Computed values

rev-vdW-DF2 predicts that Ta(CH3)I4 adsorbate on Al3Ta(110), Al-terminated has a shortest bond from adsorbate Ta to surface Al of 2.89 Å, a shortest bond from adsorbate I to surface Al of 2.68 Å, a Ta-C bond length within the adsorbate of 2.28 Å, a C-H bond length within the adsorbate of 1.10 Å and a longest Ta-I bond length within the adsorbate of 3.02 Å.